First-principles data

crystal; space group; case; theory; result; experiment
Si₃B₂C₃S₂; P3m1; -; HSE06; calculated E_g^dir 3.98 eV; -
chalcostibite-type CuSbSe₂; -; -; HSE06; calculated E_g^dir 1.30 eV; -
CaLa6Zr6F44; R3; -; PBE0; "calculated E_g^dir 9.40 eV; ρ_calc 3.31 g cm⁻³"; -
Ba3Sn2O5(OH)4; C2/m; -; r²SCAN+rVV10; calculated E_g^dir 1.91 eV; -
AcTeI; P2₁/c; -; HSE06; calculated E_g^dir 2.66 eV; -
KTaS₃; P2₁; -; r²SCAN+rVV10; calculated E_g^dir 0.37 eV; -
Li₂SrSiS₄; I4̄2m; -; HSE06; calculated E_g^dir 3.76 eV; band gap = 3.94 eV (tetragonal)
NaPF₆; P6₃/m; -; HSE06; calculated E_g^dir 9.92 eV; -
Li₃CuS₂; P4̄m2; -; PBE; calculated E_g^dir 1.98 eV; -
MnCrO₃; P1̄; -; r²SCAN+rVV10; calculated E_g^dir 1.18 eV; -
SrGeB₂O₆; P4cc; non-spin-polarized; r2SCAN; calculated E_g^dir 4.27 eV; -
TlAgSe; Pnma; -; HSE06; calculated E_g^dir 1.20 eV; -
NaLi3(SO4)2; P-3; -; HSE06; "calculated E_g^dir 7.95 eV; ρ_calc 2.62 g cm⁻³; energy above the convex hull of competing phases 44 meV atom⁻¹"; -
NaMnB₂O₅; P1̄; -; r²SCAN+U; calculated E_g^dir 1.80 eV; -
Lu₂O₃; Pnma; non-spin-polarized; HSE06; "calculated E_g^dir 5.68 eV; ρ_calc 9.97 g cm⁻³"; "Lu2O3 (Ia-3): density = 9423 kg/m³; Lu2O3 (cubic, Ia-3): band gap = 5.8 eV"
BaPaNbO₆; P6₃22; -; HSE06; calculated E_g^dir 5.03 eV; -